Simulation summary

| Compound | Symmetry | Method | Bulk resistivity times mean free path along the axis where the product is largest [×10⁻¹⁶ Ω m²] |
|---|---|---|---|
| Mg3Ag2Ga4Al2 | P-3m1 | DFT-r2SCAN | 34.1 |